Calculated properties

According to DD-PBE0 on HSE06 geometries, the N self-interstitial neighboring a B substitutional on Al in w-aluminum nitride (charge 0, spin 1/2, about Cs symmetry, nucleus: N with 1 N at 1.36 Å, 1 B at 1.51 Å and 3 Al at 2.07 to 2.29 Å, part of the defect and with the most spin) has an isotropic ¹⁴N hfcc of 23.0 MHz, a nitrogen-14 anisotropic hyperfine parameter (A∥ − a)/2 of 31.3 MHz, a ¹⁴N nuclear quadrupole coupling constant of -4.79 MHz and a Voronoi spin population of the atom of 0.578 electrons. According to PBEsol on HSE06 geometries, a Ge substitutional on Ga neighboring a Cd substitutional on Ga in hexagonal gallium nitride (charge +1, spin 1/2, about C1 symmetry, nucleus: N with 3 Ga at 1.94 to 1.95 Å and 1 Cd at 2.27 Å, with the most spin) has an isotropic ¹⁴N hfcc of 8.20 MHz, a nitrogen-14 anisotropic hyperfine parameter (A∥ − a)/2 of 12.6 MHz, a ¹⁴N nuclear quadrupole coupling constant of 1.17 MHz and a Voronoi spin population of the atom of 0.265 electrons. According to DD-PBE0 on HSE06 geometries, Al on B's site in h-BN in P63/mmc (at the measured lattice, charge -1, spin 1/2, about Cs symmetry, nucleus: N with 2 B at 1.41 Å and 1 Al at 1.78 Å, 3.63 Å from the atom with the most spin, mean of 2 alike) (remark: this charge is never the stable one) has an isotropic ¹⁴N hfcc of 3.56 MHz, a nitrogen-14 anisotropic hyperfine parameter (A∥ − a)/2 of 0.53 MHz, a ¹⁴N nuclear quadrupole coupling constant of -1.98 MHz and a Voronoi spin population of the atom of 0.008 electrons. At the PBEsol on HSE06 geometries level, a Sc substitutional on Si in β-silicon nitride (charge 0, spin 1/2, about Cs symmetry, nucleus: N with 2 Si at 1.74 Å and 1 Sc at 2.06 Å, with the most spin) shows an isotropic ¹⁴N hfcc of 10.6 MHz, a nitrogen-14 anisotropic hyperfine parameter (A∥ − a)/2 of 21.0 MHz, a ¹⁴N nuclear quadrupole coupling constant of 2.51 MHz and a Voronoi spin population of the atom of 0.435 electrons. At the DD-PBE0 on HSE06 geometries level, an O-on-N antisite neighboring a N-on-O antisite in disilicon dinitride oxide in Cmc2₁ (charge -1, spin 1/2, about C1 symmetry, nucleus: N with 3 Si at 1.72 to 1.75 Å, 1.75 Å from the atom with the most spin, the higher in isotropic coupling's size of 2 such) (remark: this charge is never the stable one) shows an isotropic ¹⁴N hfcc of 24.8 MHz, a nitrogen-14 anisotropic hyperfine parameter (A∥ − a)/2 of 3.20 MHz, a ¹⁴N nuclear quadrupole coupling constant of -2.16 MHz and a Voronoi spin population of the atom of 0.064 electrons.